Simulation summary

4H-SiC, Li$_{i}$ migration, +1 charge state by HSE06 hybrid DFT => migration barrier in the (0 0 1) plane 1.99 eV
SiGe, Sb migration by the interstitial mechanism, ordered zinc-blende, charge +1 by RPA+ on HSE06's orbitals (remark: In r2SCAN a form with the displaced host atom further from the guest, or the host further rearranged, lies up to 0.2 eV below the lowest compact form; In r2SCAN the search met a form with two or more host atoms on other elements' sites, 1.3 eV under the path's top) => activation energy for 3D migration 1.01 eV
BAs (F-43m), C migration by the interstitial mechanism, zinc-blende, charge 0, unpaired electrons: 2 by HSE06 hybrid DFT (remark: If the spin changes on the way, to 0 unpaired electrons, the barrier in r2SCAN could be as low as 0.84 eV; If the spin changes on the way, to 0 unpaired electrons, the barrier in HSE06 could be as low as 0.78 eV) => migration barrier for 3D diffusion 1.05 eV
ZrO2, B migration by the interstitial mechanism, monoclinic, charge +3 by RPA+ on r²SCAN's orbitals (remark: this method missed its lab check) => migration energy E$_m$ parallel to [0 0 1] 0.59 eV
bulk 2H-MoS$_2$, Be$_{i}$ migration, +2 charge state by HSE06 hybrid DFT => migration barrier in the (0 0 1) plane 0.71 eV
SnO (P4/nmm), Cl migration by the interstitial mechanism, tetragonal, charge +1 by HSE06 hybrid DFT => migration barrier in the (0 0 1) plane 1.21 eV
θ-Al$_2$O$_3$, H$_{i}$ migration, -1 charge state by r2SCAN meta-GGA (remark: this method missed its lab check) => migration energy E$_m$ parallel to [0 1 0] 1.33 eV
polar orthorhombic HfO$_2$, S$_{i}$ migration, -2 charge state by RPA+ on r²SCAN's orbitals (remark: this method missed its lab check) => migration energy E$_m$ parallel to [0 0 1] 1.13 eV
orthorhombic YF$_3$, F vacancy hopping, +1 charge state by RPA+ on HSE06's orbitals (remark: not checked against measurements) => barrier height for a single migration step of 2.51 Å (shortest jump length) 0.12 eV
cuprite Cu$_2$O, La$_{i}$ migration, +3 charge state by HSE06 hybrid DFT (remark: The lowest form's or the saddle's largest moves, in the smaller cell and then in HSE06, add up to over 0.8 Å, so HSE06's value is less sure) => migration barrier for 3D diffusion 0.29 eV
Ga2O3, S migration by the interstitial mechanism, β-phase, charge 0 by r2SCAN meta-GGA (remark: this method missed its lab check) => migration energy E$_m$ parallel to [0 1 0] 0.44 eV
tetragonal SrTiO$_3$, B$_{i}$ migration, +3 charge state by HSE06 hybrid DFT => migration barrier for 3D diffusion 1.88 eV